Simulation summary

With r2SCAN ΔSCF on r2SCAN+rVV10 geometries, we obtain for a surface Ni atom (bonded to 4 Si, and to Cl of the adsorbate; 0.2 Å above the adsorbate-free surface's top heavy atom) beside intact adsorbed SnCl4 on clean NiSi(010) (Pnma setting, b the shortest axis) (coverage 0.89 per nm²) (remark: its lab check passed, but had no case like this; the thin slab distorts; the surface is metastable, as it has a lower form; partly dissociated, with a bond stretched by over 18%; at best metastable, as a reacted form is lower) a Ni 2p3/2 chemical shift referenced to the substrate's own Ni 2p3/2 line of -0.82 eV, a Ni 2p3/2 BE shift from the substrate line (initial-state part only) of -0.80 eV and a relaxation contribution to the Ni 2p3/2 chemical shift with respect to the substrate peak of -0.02 eV.